Crystal & Symmetry & Case & Theory & Result \\
\hline
K$_{3}$CuW$_{2}$O$_{8}$ & P-1 & element: O & r2SCAN & average screening contribution to the O 1s shift 1.69 eV \\
KGe2H & P3m1 & - & QSGW with the vertex & vertex-corrected QSGW band gap 1.50 eV; lowest direct QP bandgap (QSGW incl. vertex correction) 1.50 eV \\